First-principles data

Cu$_{3}$TeS (space group No. 11); r2SCAN+rVV10; wavelength (dip in reflectance) 610 nm; reflectance (dip in reflectance) 15 %
Ba$_{2}$MnS$_{4}$ (space group No. 139); r2SCAN+rVV10; unscreened plasma energy of free electrons 2.21 eV; least unscreened plasma energy over polarisations 1.21 eV; lowest plasmon 10.97 eV; sunlight absorbed by an opaque piece 71 %; daylight through a 10 nm film 56 %; width of hyperbolic range 0.31 eV
La$_{2}$Pd$_{6}$B (space group No. 166); r²SCAN; electrons per atom (filled shells, La 5d) 2.0; band centre from the Fermi level (filled shells, La 5d) -3.61 eV; electrons per atom (filled shells, La 4f) 0.2; band centre from the Fermi level (filled shells, La 4f) -3.16 eV; electrons per atom (filled shells, Pd 4d) 9.2; band centre from the Fermi level (filled shells, Pd 4d) -3.66 eV
Ca$_{2}$FeGaO$_{5}$ (space group No. 62); HSE; calculated least direct gap 3.34 eV
ScNi$_{2}$Au (space group No. 123); r²SCAN; unscreened plasma energy of free electrons 2.78 eV; least unscreened plasma energy over polarisations 2.48 eV; lowest plasmon 6.45 eV; interband onset 0.51 eV; plasmonic quality −ε1/ε2 at 633 nm 0.19; sunlight absorbed by an opaque piece 38 %
ZnAlSn$_{2}$As$_{4}$ (space group No. 121); r2SCAN+rVV10; nearest neighbours (Al–As) 2.47 Å; nearest neighbours (Zn–As) 2.47 Å; nearest neighbours (Sn–As) 2.66 Å
intermetallic Pd₁₂AlBi₃ (space group P4/mmm); r²SCAN; reflectance (450 nm) 65 %; reflectance (550 nm) 66 %; reflectance (633 nm) 65 %; reflectance (650 nm) 65 %
Nb$_{2}$CoGe (space group No. 11); r²SCAN; nearest neighbours (Co–Ge) 2.41 Å; nearest neighbours (Nb–Co) 2.53 Å
Ce$_{3}$NbO$_{4}$S$_{3}$ (space group No. 55); r²SCAN; electron density of states mass 1.3 m_e; effective density of conduction states at 300 K 3.9e+19 per cm³; distance to the next conduction band of its spin 0.00 eV; distance to the conduction bottom of the other spin 0.33 eV; hole mass 36 m_e; hole density of states mass 9.2 m_e
KCdMnCl$_{6}$ (space group No. 15); HSE; sizes of the largest moments within atomic spheres (Mn) 3.76 μB
K$_{4}$IrO$_{6}$ (space group No. 167); HSE; sizes of the largest moments within atomic spheres (O) 0.38 μB; sizes of the largest moments within atomic spheres (Ir) 0.29 μB
RhCuGa4 (space group I41/amd); r²SCAN; electrons per atom (filled shells, Ga 4p) 2.0; band centre from the Fermi level (filled shells, Ga 4p) -3.70 eV